Calculated properties

Crystal  Symmetry  Functional  Remark  Highest zone-center phonon frequency [cm-1]
monoclinic Ag₂CuSn  P2₁/m  PET-MAD-S 1.6 (machine-learned potential)  without LO-TO splitting  167
monoclinic In₅GaSe₆  Cm  SevenNet-l3i5+D3(BJ) (machine-learned potential)  without LO-TO splitting  246
tetragonal SrCaSbI  P4/mmm  r2SCAN+D3(BJ)  without LO-TO splitting  172
orthorhombic AuCuSn₂  Pnnm  SevenNet-l3i5 (machine-learned potential)  without LO-TO splitting  170
orthorhombic Ta₄WC₅  Immm  PET-OMat-S (machine-learned potential)  without LO-TO splitting  638
monoclinic MnReGe₂  P2₁  SevenNet-l3i5 (machine-learned potential)  without LO-TO splitting  301
hexagonal Tl₃Cl₂I  P-6m2  MACE-MPA-0 (machine-learned potential)  without LO-TO splitting  176
MgCdZn2S4  P3m1  GGA-PBEsol  without LO-TO splitting  381
tetragonal Ga₂AlAs₂Sb  I-4m2  PET-OMat-S+D3(BJ) (machine-learned potential)  without LO-TO splitting  359
YSc3InN5  Imm2  GGA-PBEsol  without LO-TO splitting  608
trigonal Nb₂WCN₂  P3m1  PET-OMAD-S (machine-learned potential)  without LO-TO splitting  709
LiTlGe  P63mc  MACE-MPA-0 (machine-learned potential)  without LO-TO splitting  183
orthorhombic FeCoNi₂  Pmmm  MACE-MPA-0 (machine-learned potential)  without LO-TO splitting  258
monoclinic ordered Sn₀.₅Si₀.₅O₂  C2  GGA-PBE  without LO-TO splitting  1088
rhombohedral Hf₂Zr₂N₃  R3m  GGA-PBE  without LO-TO splitting  536
trigonal PdAuCuSn₂  P3m1  GGA-PBEsol  without LO-TO splitting  206
monoclinic KSbSe₂  P2/c  PET-MAD-S 1.6 (machine-learned potential)  without LO-TO splitting  219
monoclinic Ge₃Si₆C  Cm  PET-OMat-S (machine-learned potential)  without LO-TO splitting  614
TaNbN2  P-3m1  SevenNet-l3i5 (machine-learned potential)  without LO-TO splitting  695
cubic FeW₃  Fm-3m  MACE-MPA-0 (machine-learned potential)  without LO-TO splitting  216
orthorhombic HfTiNi₂Sn₂  Pmn2₁  PET-OMat-S (machine-learned potential)  without LO-TO splitting  259
tetragonal InAl₂PAs₂  I-4m2  GGA-PBEsol  without LO-TO splitting  397
tetragonal LaBiO₂I₂  P4mm  r2SCAN+rVV10  without LO-TO splitting  453
SrCaPCl  P4/mmm  MACE-MPA-0+D3(BJ) (machine-learned potential)  without LO-TO splitting  229
rhombohedral ScInO₃  R3c  GGA-PBEsol  without LO-TO splitting  626
monoclinic ordered In₀.₂Ga₀.₈P  Cm  PET-MAD-S 1.6 (machine-learned potential)  without LO-TO splitting  371
rhombohedral BaSrNF  R3m  SevenNet-l3i5 (machine-learned potential)  without LO-TO splitting  390
ZrPtGe2  Pmn21  PET-OMat-S (machine-learned potential)  without LO-TO splitting  227
tetragonal NiAg₂Al₃  P4/mmm  GGA-PBE  without LO-TO splitting  320
orthorhombic Ti₂PtNiSi₂  Pmc2₁  PET-OMat-S+D3(BJ) (machine-learned potential)  without LO-TO splitting  436
PdAuAl4  R-3m  PET-OMAD-S (machine-learned potential)  without LO-TO splitting  282
hexagonal MgAu₂Al  P6₃/mmc  MACE-MPA-0 (machine-learned potential)  without LO-TO splitting  269